At the transition-state theory on optB88-vdW//r2SCAN+rVV10 level, the reaction O-H* + MoCl5 → O-MoCl4* + HCl at a full inhibitor layer of methanesulfonic acid (bound by MeSO3H + OH* → CH3SO3* + H2O; 3.6 per nm²), less one molecule per cell, on amorphous Al2O3 with 7.2 OH per nm² (1.11 nm² cell, gas at 10 Pa) (remark: not checked against measurements; one patch of a glass that a learned potential made; the slab has a lower form; with estimated vibrations) shows a Arrhenius activation energy of the reaction from the adsorbed state (400 °C) of 0.73 eV, a log10 of the rate constant of the reaction from the adsorbed state in s⁻¹ (400 °C) of 7.7 and a log10 of the reaction probability per collision (400 °C) of -0.8.
At the DFT-LDA level, zinc blende AlN doped with 25% B on the cation sites (stress-free, one quasi-random Al36B12N48 cell) (remark: not checked against measurements) shows an energy relative to the wurtzite phase of 4.6 meV per formula unit.
At the scalar-relativistic MP2 level, the isolated neutral Rh–Pb diatomic system (lowest electronic state found, relative to the separate atoms) (remark: not checked against measurements; lacks spin-orbit coupling, which matters here; far from CCSD(T), as second order isn't enough) shows an interaction energy (1.8 Å apart) of 4.323 eV, an interaction energy (2 Å apart) of -1.779 eV and an interaction energy (2.2 Å apart) of -4.185 eV.
At the r2SCAN meta-GGA level, the point defect Ta$_{Hf}$ in ferroelectric orthorhombic HfO$_2$ (net spin 0 μB at charge -3 and 1 μB at charge -4) (remark: such values missed their lab check) shows a relaxation energy (charge -3, from the geometry of charge -4) of 1.18 eV, a Huang Rhys factor (charge -3, from the geometry of charge -4) of 55, an effective phonon energy (charge -3, along the -3/-4 configuration coordinate) of 17 meV, an effective phonon energy (charge -4, along the -3/-4 configuration coordinate) of 14 meV and an emission width at 0 K (hole capture at charge -4) of 0.40 eV.
At the r2SCAN on HSE06 geometries level, Si on Ga's site next to a vacancy of Zn in InGaZnO4 (P2/m) (Ga and Zn ordered in rows, charge 0, spin 1/2, about C1 symmetry, nucleus: Zn with 4 O at 1.97 to 1.99 Å, 1.99 Å from the atom with the most spin) (remark: this charge is never the stable one) shows a quadrupole coupling eQVzz/h of ⁶⁷Zn of 10.2 MHz and a net spin on the atom (in its Voronoi cell) of 0.005 electrons.
At the ωB97X-D3(BJ) level, gaseous c-C4F8⁺ (doublet, cation of: octafluorocyclobutane) shows a zero-point energy of 1.278 eV.
At the spin-polarized r2SCAN+rVV10 on geometries relaxed without spin level, the Pt(111)/w-Al$_{0.67}$Sc$_{0.33}$N(0001)/Pt(111) capacitor in short circuit (8 cation planes thick, ordered alloy with zigzag chains of the rarer cation, at +2% biaxial strain, fcc Pt strained to fit the film, abrupt single-domain model) (remark: the same calculation in r2SCAN+rVV10 missed its lab check; includes any change in the interface's bonding) shows a change in the electron barrier on polarization switching (pointing away from the electrode minus toward it) of -0.10 eV.
According to r2SCAN meta-GGA, a Zn atom (with a share of the trapped electrons; neighbours O at 1.98, 1.99 and 2.04 Å; nearest metal Ga at 2.42 Å; 2.37 Å from the defect) at interstitial H (charge -1; as a hydroxyl; nearest metals Zn at 2.4 Å, Zn at 2.4 Å, Zn at 2.5 Å, In at 2.8 Å and In at 2.9 Å) in a-In–Ga–Zn–O with cation ratio In:Ga:Zn = 3:1:2 (remark: not checked against measurements; a learned potential made the glass; metals trap two of the electrons, and in HSE06 such forms are almost never as stable as charge +1; without the cell's charged background, about 0.2 eV higher per unit of positive charge; with the core hole its sign may differ) has an initial-state Zn 1s binding-energy shift (relative to its element's mean in the defect-free film) of 0.46 eV and an initial-state Zn 1s binding-energy shift (relative to the same atom without the defect) of 0.34 eV.
At the ωB97M-V//ωB97X-D3(BJ) level, gaseous NbMe4 (name: tetramethylniobium) shows a Nb 4d share of the extra electron's orbital in the relaxed anion of 89 %, a H 1s share of the extra electron's orbital in the relaxed anion of 8 % and a root-mean-square radius of the extra electron's orbital in the relaxed anion of 1.4 Å.
According to rev-vdW-DF2//r2SCAN+rVV10, the reaction SiH2Cl2(g) → SiHCl2* + H* (dissociative adsorption) at neighbouring atoms of two dimers in one row (bare Si and bare Si) on clean Si(001)-2x1 (2.36 nm² cell) (remark: not checked against measurements) has an adsorption energy before reaction (negative if bound) of -0.39 eV.
According to ωB97M-V/SMD//B3LYP-D4, the second transition state in the aqueous oxidation of the Si-Si bond of Si(GeH3)2(OH)-SiH3 (a cluster model of SiGe) by peracetic acid (3 further explicit waters, etchant at 1 mol/L, multistep oxidation; at this point: Si-O forms, Si-Si breaks and O-O breaks) has a Si-Si Wiberg bond order (bond to the leaving group) of 0.80, an intrinsic atomic orbital charge on the central Si of 0.84 e and an intrinsic atomic orbital charge on the leaving Si of 0.36 e.
At the ωB97M-V//ωB97X-D3(BJ) level, gaseous Al(C5Me5)Me (name: methyl(pentamethylcyclopentadienyl)aluminium) shows a Al 3s share of the extra electron's orbital in the rearranged anion of 43 %, a Al 3p share of the extra electron's orbital in the rearranged anion of 27 %, a C 2p share of the extra electron's orbital in the rearranged anion of 18 %, a C 2s share of the extra electron's orbital in the rearranged anion of 4 %, a share of the extra electron's orbital in the rearranged anion that lies outside the free atoms' occupied shells of 5 % and a root-mean-square radius of the extra electron's orbital in the rearranged anion of 2.1 Å.
At the CCSD(T)//ωB97X-D3(BJ) level, gaseous AlFI2 (name: fluorodiiodoaluminium) shows a vertical ionization energy of 10.00 eV and an adiabatic ionization energy of 9.80 eV.
According to r2SCAN+rVV10, the reaction [C5H7O2]* + Mo(cht)(CO)3 → [C5H7O2]Mo(cht)(CO)2* + CO (Mo(cht)(CO)3 = tricarbonyl(cycloheptatriene)molybdenum) at a full inhibitor layer of acetylacetone (enol) (bound by Hacac → C5H7O2* + ½ H2; 3.3 per nm²) on clean Mo(110) surface (1.54 nm² cell) (remark: an unconfirmed saddle) has a Bader charge of the reacting O atom at the transition state of -1.23 e, a Bader charge of the reacting Mo atom at the transition state of 1.47 e and a Bader charge of the reacting C atom at the transition state of 1.05 e.
At the B2GP-PLYP-D3(BJ)//ωB97X-D3(BJ) level, the gas-phase ion-pair formation e⁻ + SnCl2(OMe) → SnCl(OMe)⁺ + Cl⁻ + e⁻ (remark: not checked against measurements) shows a thermochemical threshold energy at 0 K of 7.58 eV.
At the DFT-LDA level, an AbA CaC-stacked van der Waals heterostructure of monolayer MoSSe (Se-Mo-S, Se side down) on monolayer MoSe$_2$ (sites lettered from the bottom, anions in capitals, strained to a common lattice) (remark: not checked against measurements) shows a valence band maximum relative to the vacuum above of -5.998 eV and a conduction band minimum relative to the vacuum above of -4.819 eV.
According to HSE06 on r2SCAN geometries, an O atom (bonded to 2 In and 2 Zn; 3.66 Å from the defect) at interstitial H (charge +1; as a hydroxyl; nearest metals Zn at 2.4 Å, In at 2.7 Å, Ga at 2.8 Å, In at 2.8 Å and Zn at 3.0 Å) in a-In–Ga–Zn–O with cation ratio In:Ga:Zn = 5:1:3 (remark: such values missed their lab check; a learned potential made the glass) has a quadrupole coupling C_Q of ¹⁷O of 3.96 MHz.
At the transition-state theory on optB88-vdW//r2SCAN+rVV10 (no better than guessing on published processes) level, the initial uptake of tetrakis(dimethylamido)hafnium with no inhibitor on bare W(110) versus hydroxylated monoclinic ZrO2(-111), with 4.5 bridging OH per nm² (precursor at 10 Pa) (remark: r2SCAN+rVV10 missed its lab check on sticking probabilities; first steps on ideal surfaces, not a film's selectivity; this approach missed its lab check on selectivity; uptake on W(110) may be too high; uptake on ZrO2 may be too high) shows a log10 of the uptake rate on W(110) over that on ZrO2 (150 °C) of 0.0, a log10 of the uptake rate on W(110) over that on ZrO2 (250 °C) of 0.0 and a log10 of the uptake rate on W(110) over that on ZrO2 (350 °C) of 0.0.
At the PBE0-D3(BJ) on r2SCAN+rVV10 geometries level, the reaction Si-C + H2 → Si-H + H-C of one molecule with one Si-C bond in amorphous Si$_{40}$C$_{44}$H$_{60}$ (SiC:H, [H] = 42 at.%) (at one 1.88 Å bond picked as typical, with the attacked Si bonded to 4 C, and the leaving C to 2 H and 2 Si at angles of 107°, 108° and 111° to the bond) (remark: barely checked against measurements; the glass is a bond-switching model; other bonds change too; probably about 0.2 eV too low, to judge by coupled cluster on molecules) shows a transition-state energy (relative to the free gas and the empty glass) of 2.69 eV and an activation barrier (from the molecule's lowest state beside the bond) of 2.81 eV.
At the HSE06 hybrid DFT level, polar orthorhombic (Pca21) ZrO2 with La on 6.25% of the cation sites and compensating vacancies on 1.56% of the O sites (stress-free, one quasi-random Zr30La2O63 cell) (remark: not checked against measurements) shows a theoretical band gap (counting any defect levels) of 4.98 eV.
According to r2SCAN ΔSCF on r2SCAN+rVV10 geometries, an O atom (in C5MoO5; bonded to C; one of 5 alike) of reacted Mo(CO)6 (split into C5MoO5 (on Co and Si) and CO (on Co)) on bare CoSi2(111), ending in a Si-Co-Si trilayer (coverage 0.91 per nm²) (remark: not checked against measurements; other products may be lower; a charge-transfer final state, so the main line may lie higher) has a core-level O 1s binding-energy shift (relative to O bonded to C in gaseous hexacarbonylmolybdenum, after adding the adsorbate-free surface's work function) of -2.00 eV and a final-state (screening) part of the O 1s shift (relative to O bonded to C in gaseous hexacarbonylmolybdenum, after adding the adsorbate-free surface's work function) of -2.12 eV.
At the HSE06 on r2SCAN geometries level, InAs (#216) (in tension along [100], other stresses relaxed) (remark: the same calculation in r2SCAN missed its lab check; a rough estimate, from a coarse k-mesh) shows an ideal tensile strength (estimated at r2SCAN's peak strain) of 17.0 GPa.
According to PBEsol + Boltzmann transport with a constant mean free path, Sr3Sn5 (Cmcm) (r2SCAN structure, axes b < a < c) (remark: the same calculation in r2SCAN missed its lab check) has an apparent carrier density from the size of the mean Hall coefficient at 295 K of 8.52 ×10²² cm⁻³ and a Hall mobility at 295 K per nm of mean free path of 0.231 cm²/(V s).
According to r2SCAN with half a core hole, an O atom (neighbours Ga at 1.90 Å (which has 5 O), Ga at 1.93 Å (5 O), Ga at 2.00 Å (5 O)) in amorphous Ga$_2$O$_3$ (a-Ga$_2$O$_3$) (defect-free, quenched sample 1, 1 eV broadening, energy scale calibrated to ZnO's measured peak) (remark: not checked against measurements; a learned potential made the glass) has a peak cross-section of the O K-edge absorption (1st of 4 peaks) of 1.35 Mb, a peak cross-section of the O K-edge absorption (2nd of 4 peaks) of 1.11 Mb, a peak cross-section of the O K-edge absorption (3rd of 4 peaks) of 0.68 Mb and a peak cross-section of the O K-edge absorption (4th of 4 peaks) of 0.50 Mb.
At the scalar-relativistic r2SCAN level, an isolated pair of neutral Ge and Cs atoms (lowest electronic state found, positive if the Cs end is positive) shows a dipole moment (2.2 Å apart) of 6.38 D, a dipole moment (2.4 Å apart) of 6.91 D, a dipole moment (2.6 Å apart) of 6.64 D and a dipole moment (2.8 Å apart) of 7.80 D.
According to BEEF-vdW on rescaled rev-vdW-DF2 geometries, Ga in place of one Si atom 1.4 Å below the Si-terminated NiSi2(111) surface (remark: the same calculation in rev-vdW-DF2 missed its lab check on pure metals) has a substitution energy (Ga taken from gaseous GaH3 minus 3/2 H2, Si returned to solid Si) of -1.30 eV and a segregation energy (from the like site 4.6 Å deep, negative if this site is favored) of 0.26 eV.
According to r2SCAN meta-GGA, a Zn atom (bonded to 4 O; 4.00 Å from the defect) at an O vacancy (charge 0; the missing O was bonded to 4 Zn; nearest metals Zn at 1.7 Å, Zn at 1.9 Å, Zn at 2.1 Å, Zn at 2.8 Å and Zn at 2.9 Å) in amorphous In-Zn-O with In:Zn = 1:5 (remark: such values missed their lab check; a learned potential made the glass; it may ionize in a larger cell) has a quadrupole coupling C_Q of ⁶⁷Zn of 15.2 MHz and a field-gradient asymmetry η of 0.84.
According to r2SCAN meta-GGA, one excess Co atom in hydrogenated a-SiCN at 39 at.% H (mean over cells' lowest sites) (remark: not checked against measurements; the glass is a bond-switching model; charge or spin leaves the guest in some cells; inside a band) has a transition level above valence band (+3/+2) of -1.21 eV.
At the r2SCAN+rVV10 level, the Al(111)/w-Al$_{0.67}$Sc$_{0.33}$N(0001)/Al(111) capacitor in short circuit (8 cation planes thick, ordered alloy with zigzag chains of the rarer cation, fcc Al strained to fit the film, abrupt single-domain model, with 1 N removed and 1 O added for each outermost cation at its top interface, polarized away from the top interface) (remark: not checked against measurements; an electrode reconstructed in the reference capacitor) shows a shift of the top interface's electron barrier from the stoichiometric interface's of -0.35 eV.
At the HSE06 on r2SCAN+rVV10 geometries level, orthorhombic Pca2_1 HfO$_2$ with Al and Ce on 12.5% and 6.25% of the cation sites and compensating V_O on 3.12% of the O sites (stress-free, one quasi-random Hf26Al4Ce2O62 cell, uniform polarization reversal with oxygen crossing the cation planes, through Pbcm) shows a theoretical band gap (at the transition state) of 2.99 eV.
At the dielectric-dependent range-separated hybrid r2SCAN level, substitutional Cl at one S site next to a vacant S site in the same S plane of freestanding single-layer 2H-WS$_2$ shows a most stable charge with Fermi level in mid gap of 0.00 e, a highest stable charge of 1 e and a lowest stable charge of -1 e.
At the HISS level, F_O in amorphous In-Ga-Zn-O (In:Ga:Zn = 2:1:3) (at an O site originally bonded to Zn at 1.98 Å, Zn at 2.02 Å, In at 2.07 Å, In at 2.23 Å) (remark: a learned potential made the glass; not checked against measurements; one site in one model) shows a reaction energy of filling the O vacancy (negative if favourable) (from ½F2, charge 0 when empty and +1 when filled, Fermi level at the conduction band minimum) of -4.14 eV and a reaction energy of filling the O vacancy (negative if favourable) (from ½F2, charge +2 when empty and +1 when filled, Fermi level at the conduction band minimum) of -6.05 eV.